DFT results

* thermal ALD of Mo on Mo(110) using MoF6 followed by AlH3(N(CH3)3), doses: 10 Pa for 2 s then 100 Pa for 10 s, with 5 s purges: a mean-field microkinetic model on optB88-vdW//rev-vdW-DF2 (worse than guessing on published processes) (remark: this model missed its lab check; some by-products' volatility is assumed; saturation is unsure, as dense layers rebuild the surface; the cycles deposit an excess of the co-reactant's metal, off the film's composition, with solid C favoured; the co-reactant alone keeps depositing its own metal) net growth per cycle of molybdenum at a deposition temperature of 400 °C 2.8 atoms/nm²
* thermal atomic layer deposition of MoSi2 on Si-terminated tetragonal MoSi2(112) using Mo((CH3)3CN)2(N(CH3)2)2 followed by SiH3Cl, doses: 10 Pa for 2 s then 100 Pa for 10 s, with 5 s purges: a mean-field microkinetic model on rev-vdW-DF2 (worse than guessing on published processes) (remark: this model missed its lab check; growth from the precursor alone may be false; the model has no sink for the precursor's carbon, so any that stays limits growth; saturation is unsure, as dense layers rebuild the surface; no growth of MoSi2, with solid Si3N4 favoured; that may be false, as this functional puts deposition too far uphill) net growth per cycle of molybdenum at a deposition temperature of 100 °C 0.00 atoms/nm², net growth per cycle of silicon at a deposition temperature of 100 °C 0.00 atoms/nm², net growth per cycle of molybdenum at a deposition temperature of 400 °C 0.0063 atoms/nm², net growth per cycle of silicon at a deposition temperature of 400 °C 0.013 atoms/nm²
* thermal ALD, film: Mo3Si, starting surface: Mo3Si(110), Si-terminated, pulse sequence: MoOCl4, SiH3N(CH3)2, doses: 10 Pa for 2 s then 100 Pa for 10 s, with 5 s purges: a mean-field microkinetic model on r²SCAN+rVV10//rev-vdW-DF2 (worse than guessing on published processes) (remark: this model missed its lab check; some by-products' volatility is assumed; saturation is unsure, as dense layers rebuild the surface; no growth of Mo3Si, with solid SiO2 favoured; that may be false, as this functional puts deposition too far uphill) net growth per cycle of molybdenum at a deposition temperature of 100 °C 0.00 atoms/nm², net growth per cycle of silicon at a deposition temperature of 100 °C 0.00 atoms/nm²